Computed values

formula  system  method  remark  lg of the substrate-to-substrate uptake rate ratio, Ru(0001) divided by HfO$_2$, T = 150 °C  lg of the substrate-to-substrate uptake rate ratio, Ru(0001) divided by HfO$_2$, T = 250 °C
pair of bare Ru(0001) and, as its reference, amorphous HfO$_2$ with 6.7 OH/nm²  initial uptake of HfCl4 after the inhibitor benzaldehyde (100 Pa; a layer with a one-molecule gap in each cell wherever it stays), 10 Pa precursor partial pressure  transition-state theory on r2SCAN+rVV10 (no better than guessing on published processes)  this method missed its lab check on sticking probabilities; first steps on ideal surfaces, not a film's selectivity; one patch of a glass that a learned potential made; this approach missed its lab check on selectivity; uptake on HfO2 may be too high; uptake on Ru(0001) may be too high  0.0  -0.7